DFT results

c-silicon, (Si$_{\mathrm{i}}$ + Ge$_{\mathrm{Si}}$) complex, charge +1, spin 1/2, about Cs symmetry, nucleus: Si with 4 Si at 2.35 to 2.37 Å, 4.48 Å from the atom with the most spin, mean of 2 alike; DD-PBE0 on HSE06 geometries (remark: this charge is never the stable one; the isotropic part lacks core polarization); isotropic hyperfine interaction with the ²⁹Si nucleus: -60.5 MHz; axial spin-dipolar term b of the ²⁹Si A-tensor (A∥ = a$_{iso}$ + 2b): -2.13 MHz